First-principles data

r²SCAN+SOC gives a N-on-B substitution in CrB-type niobium monoboride (space group #63) (1/14 substitution) an electronic DOS in a window of about ±0.4 eV centered on the Fermi energy of 0.267 states/eV per atom.
r2SCAN predicts that N<sub>3</sub>Nb<sub>3</sub>Si<sub>2</sub>Zr<sub>2</sub> (space group #8) has an electronic DOS in a window of about ±0.4 eV centered on the Fermi energy of 0.433 states/eV per atom.
GFN1-xTB (tight binding) gives a P-on-Si substitution (next to 1 C) in CGe<sub>3</sub>Si<sub>4</sub> (space group #160) (1/16 substitution) an electronic DOS in a window of about ±0.4 eV centered on the Fermi energy of 0.175 states/eV per atom.
LDA predicts that a neutral W vacancy defect (site 3 of 3) in NbS<sub>8</sub>W<sub>3</sub> (space group #25) (24-atom supercell) has an electronic DOS in a window of about ±0.4 eV centered on the Fermi energy of 0.569 states/eV per atom.
LDA predicts that a neutral N vacancy defect (next to 6 Zr) in ordered Hf<sub>0.5</sub>Zr<sub>0.5</sub>N (space group #164) (32-atom supercell) has an electronic DOS in a window of about ±0.4 eV centered on the Fermi energy of 0.292 states/eV per atom.
r2SCAN predicts that TiW3C2N2 (space group P3m1) has an electronic DOS in a window of about ±0.4 eV centered on the Fermi energy of 0.302 states/eV per atom.
optB88-vdW gives a Se-on-Te substitution (3-fold site) in In<sub>3</sub>Te<sub>4</sub> (space group #166) (1/16 substitution) an electronic DOS in a window of about ±0.4 eV centered on the Fermi energy of 0.257 states/eV per atom.
PBE predicts that C<sub>2</sub>Ge<sub>2</sub>Si<sub>3</sub>Sn (space group #8) has an electronic DOS in a window of about ±0.4 eV centered on the Fermi energy of 0.142 states/eV per atom.
PBE gives a Sb-on-Ir substitution in IrO<sub>4</sub>W (space group #109) (x_Sb = 12.5%) an electronic DOS in a window of about ±0.4 eV centered on the Fermi energy of 0.477 states/eV per atom.
LDA predicts that In<sub>4</sub>NSb<sub>3</sub> (space group #215) (remark: doubtful) has an electronic DOS in a window of about ±0.4 eV centered on the Fermi energy of 0.341 states/eV per atom.
GFN1-xTB (tight binding) gives a P-on-S substitution (next to 3 Nb) in NbS<sub>4</sub>W (space group #187) (1/16 substitution) an electronic DOS in a window of about ±0.4 eV centered on the Fermi energy of 0.580 states/eV per atom.
PBEsol gives C<sub>3</sub>Nb<sub>4</sub>Si (space group #194) an electronic DOS in a window of about ±0.4 eV centered on the Fermi energy of 0.409 states/eV per atom.
vdW-DF gives I substituting for Se in NbWS2Se2 (space group P-6m2) (1 in 8) (remark: doubtful) an electronic DOS in a window of about ±0.4 eV centered on the Fermi energy of 0.313 states/eV per atom.
PBEsol gives a Ba-on-La substitution in La<sub>2</sub>Mg<sub>17</sub> (space group #166) (1/4 substitution) an electronic DOS in a window of about ±0.4 eV centered on the Fermi energy of 0.477 states/eV per atom.
PBE gives Ge substituting for Al in NaAlSi (space group P4/nmm) (1 in 8) an electronic DOS in a window of about ±0.4 eV centered on the Fermi energy of 0.168 states/eV per atom.
r2SCAN gives a P-on-Si substitution in C<sub>3</sub>GeSi<sub>4</sub> (space group #215) (1/32 substitution) an electronic DOS in a window of about ±0.4 eV centered on the Fermi energy of 0.051 states/eV per atom.